Simulation summary

crystal & symmetry & case & functional & result \\
\hline
Sc2PdAl & P4/mmm & - & r2SCAN meta-GGA & theoretical density 4.99 g/cc; energy relative to competing phases 19 meV/atom; cohesive energy of the solid 4.63 eV per atom; density of states at the Fermi level 0.40 per eV per atom \\
Al$_{5}$Ni$_{2}$La & Immm, No. 71 & - & anisotropic Eliashberg theory in r2SCAN & T$_{c}$ (anisotropic Eliashberg, r2SCAN, any SOC correction included) 0.0 K \\
ordered Mg$_{0.8}$Zn$_{0.2}$Se & I-4, No. 82 & - & r2SCAN+rVV10 & enthalpy of formation -1.32 eV per atom \\
Sc3AsTe2 & C2/c & - & r2SCAN meta-GGA & theoretical density 5.40 g/cc; energy relative to competing phases 60 meV/atom; cohesive energy of the solid 4.67 eV per atom; density of states at the Fermi level 0.59 per eV per atom \\
MoP & P-6m2, No. 187 & - & DFT (PBEsol) & ρ(300 K) for 8 nm × 8 nm wire 16.4 micro-ohm cm \\
calcite-type GaBO$_{3}$ & R-3c, No. 167 & - & DD-RSH-CAM with spin-orbit coupling & calculated band-gap energy 7.99 eV \\
Lu2Mo4O15 & P21/c & - & Meep, on r2SCAN with the gap of HSE06 & efficiency η of a metalens zone (λ = 365 nm) 67.9 % \\
Bi$_{2}$Tl$_{3}$Rb$_{3}$ & Cmcm, No. 63 & (041) surface & r2SCAN meta-GGA & surface energy per unit area 0.20 J/m^2 \\
Zn$_{2}$Ba$_{2}$Ge$_{3}$ & C2/m, No. 12 & - & r2SCAN meta-GGA & total magnetic moment per atom 0.00 μB/atom \\
Li$_{5}$NCl$_{2}$ & R-3m, No. 166 & - & rev-vdW-DF2 & volume 13.5 Å³ per atom \\
ScGa3N4 & Cm & - & HSE06, on the structure from r2SCAN, of the electrons alone, at long wavelengths & Δn (HSE06) 0.030; index of refraction calculated with HSE06 2.326 \\
Zr3AlC2 MAX phase & P63/mmc & - & r2SCAN+rVV10 & total magnetic moment per atom 0.00 μB/atom \\
CaYO$_{4}$B & Pnma, No. 62 & - & Boltzmann equation in r2SCAN & relative coherence contribution to the lattice thermal conductivity at 300 K (BTE, r2SCAN) 8.01 %; lattice thermal conductivity anisotropy ratio κ$_{max}$/κ$_{min}$ at 300 K (BTE, r2SCAN) 1.92; smallest eigenvalue of the κ$_{L}$ tensor at 300 K (r2SCAN-BTE) 3.86 W/m·K; r2SCAN Boltzmann-equation mean phonon linewidth relative to frequency at 300 K 1.59 %; average lattice thermal conductivity at 300 K (r2SCAN) 5.17 W/m·K \\
AgMg$_{8}$ & I4/mmm, No. 139 & - & r2SCAN meta-GGA & theoretical density 2.61 g/cc; energy relative to competing phases 45 meV/atom; cohesive energy of the solid 1.86 eV per atom; density of states at the Fermi level 0.383 per eV per atom \\
Ti2NbSn & Fm-3m & wavelength: 633, thickness: 10 & DFT (PBEsol) & smallest principal value of ħω_p 3.77 eV; ratio of the two largest principal plasma energies (smaller/larger) 1; reflectivity at 633 nm 59 %; plasmonic figure of merit −ε′/ε″ at 633 nm 0.00; CIELAB L* 80; colour coordinate a* 0.00 \\
Ag2CrO2 & P-3m1 & - & HSE06 hybrid DFT & theoretical density 7.56 g/cc; energy relative to competing phases 41 meV/atom \\